Calculated properties

Formula & Space group & Functional & E_surf [J/m^2] \\
\hline
(210)-oriented P1 Zr3 surface & P4₂/n, tetragonal & r2SCAN meta-GGA & 1.93 \\